Simulation summary

| formula | system | method | remark | nuclear quadrupole coupling constant C_Q of ¹⁷O [MHz] |
|---|---|---|---|---|
| indium zinc oxide (amorphous, 5 In per 1 Zn) | O atom (bonded to 4 In; 3.65 Å from the defect) at an O vacancy (charge +2; the missing O was bonded to 3 In; nearest metals In at 2.0 Å, In at 2.3 Å, In at 2.7 Å, In at 3.2 Å and In at 3.3 Å) | LAK on r²SCAN geometries | such values missed their lab check; a learned potential made the glass | 2.18 |